First-principles data

Formula	Space group	Case	Method	Remark	Result
β-molybdenum digermanide	-	substitutional bismuth impurity at the germanium site, site fraction 1/18	PW91	-	density of states within about 0.4 eV of the Fermi level 0.297 states/eV per atom
Mn9InGa2	P-62m	-	GGA-PBEsol	doubtful	density of states within about 0.4 eV of the Fermi level 1.112 states/eV per atom; spin polarisation near the Fermi level -13.05 %; largest spin moment on one atom 0.968 μB; energy of mixing from Mn3Ga and Mn3In in the P-6m2 structure 14.97 meV/atom
WVS4	P-6m2, No. 187	substitutional indium impurity at the tungsten site, site fraction 1/4	vdW-DF-cx	-	density of states within about 0.4 eV of the Fermi level 0.554 states/eV per atom; spin polarisation near the Fermi level -14.26 %; net spin moment of the cell 2.718 μB; largest spin moment on one atom 0.715 μB
HfTa2C3	P-3m1, No. 164	neutral hafnium monovacancy, 24-atom simulation cell	TPSS	-	density of states within about 0.4 eV of the Fermi level 0.253 states/eV per atom
TiPt3SSe7	Pm, No. 6	neutral selenium monovacancy (site 1 of 7), 24-atom simulation cell	rev-vdW-DF2	-	density of states within about 0.4 eV of the Fermi level 0.296 states/eV per atom
Zr2SSeTe2	P3m1	Br substituting for Te (site 1 of 2), 1 in 8	PBE+D3(BJ)	-	density of states within about 0.4 eV of the Fermi level 0.490 states/eV per atom
Ta2TiC3	I4/mmm, No. 139	neutral tantalum monovacancy, 30-atom simulation cell	GGA-PBEsol	-	density of states within about 0.4 eV of the Fermi level 0.252 states/eV per atom
SnMgTiTe4	-	neutral Ti vacancy in a sheet, 28-atom cell	r²SCAN	-	density of states within about 0.4 eV of the Fermi level 0.353 states/eV per atom
NbVCO	R3m, No. 160	substitutional phosphorus impurity at the carbon site, 14.3% P substitution	revTPSS	-	density of states within about 0.4 eV of the Fermi level 0.503 states/eV per atom
ScHf2ZrN	Cmcm	-	GGA-PBE	doubtful: the average over energy may be far from the value at the Fermi level itself, and can even change the other way	density of states within about 0.4 eV of the Fermi level 0.696 states/eV per atom
SiSn	P3m1	neutral Si-on-Sn antisite (next to 4 Sn), 24-atom cell	LDA	-	density of states within about 0.4 eV of the Fermi level 0.145 states/eV per atom
SrGa2	P6/mmm	La substituting for Sr, 1 in 8	revPBE+D3(BJ)	-	density of states within about 0.4 eV of the Fermi level 0.448 states/eV per atom
nonacobalt octasulfide (Co9S8)	I4/mmm, No. 139	-	GGA-PBE	-	density of states within about 0.4 eV of the Fermi level 0.454 states/eV per atom
HfZrCN	R3m	Mo substituting for Hf, 1 in 7	GGA-PBEsol	-	density of states within about 0.4 eV of the Fermi level 0.231 states/eV per atom
HfTaSe4	P-3m1	As substituting for Se (next to 3 Hf), 1 in 16	LDA	-	density of states within about 0.4 eV of the Fermi level 0.389 states/eV per atom
Co2Pd	I4/mmm	Ni substituting for Pd, 20% Ni	LDA	-	density of states within about 0.4 eV of the Fermi level 1.152 states/eV per atom; spin polarisation near the Fermi level -56.49 %; net spin moment of the cell 18.61 μB; largest spin moment on one atom 1.730 μB